Simulation summary

1. cadmium mercury zinc sulfide CdHg₃ZnS₅ in Cm, Ag_Hg (site 3 of 3), site fraction 1/9: DFT-LDA (remark: doubtful: it includes the strain energy of another functional's geometry) ΔE_sub 0.72 eV